BaMgAu in P-62m, hexagonal / DFT-PBEsol / energy of formation -0.5 eV/atom
PuOs2Si2 in I4/mmm, (100) surface, 4.1 Å film / TM (remark: doubtful) / density of states within about 0.2 eV of the Fermi level 1.404 states/eV per atom / spin polarisation near the Fermi level 45.21 % / largest spin moment on one atom 4.952 μB
UPtGa in P-62m, hexagonal / DFT-r2SCAN / volume 20 Å³/atom
HfRu2FeC in P4/mmm, tetragonal / r²SCAN-L / density of states within about 0.4 eV of the Fermi level 0.482 states/eV per atom
Ca2RhPd in Fm-3m / DFT-r2SCAN / lattice constant a 6.895 Å
ordered Ga0.25Al0.75Sb in Pmm2, orthorhombic, arsenic incorporated on the antimony sublattice (AsSb) (next to 3 Al and 1 Ga), 1 in 16 / DFT-PBEsol / substitution energy -0.4 eV
W3P in I-42m, tetragonal / DFT-PBEsol / density of states within about 0.4 eV of the Fermi level 0.596 states/eV per atom
Cd5Se2Te3 in Imm2 / DFT-HSE06 / volume 33 Å³/atom